Calculated properties

## InGaZnO₄ (amorphous), O atom (neighbours Ga at 1.87 Å (which has 4 O), Zn at 2.07 Å (2 O), In at 2.16 Å (5 O), Zn at 2.17 Å (4 O); 3.56 Å from the defect) at an O vacancy holding one H (charge -1; as H on metal; the missing O was bonded to 1 Ga and 2 Zn; nearest metals Zn at 1.9 Å, Ga at 2.0 Å, Zn at 2.1 Å, Ga at 2.6 Å and Zn at 2.9 Å)
LAK on r²SCAN geometries results
remark: such values missed their lab check; a learned potential made the glass; metals trap two of the electrons, and in HSE06 such forms are almost never as stable as charge +1; includes a lasting rearrangement of the glass
¹⁷O quadrupolar coupling constant C_Q: 3.19 MHz
EFG asymmetry parameter η: 0.55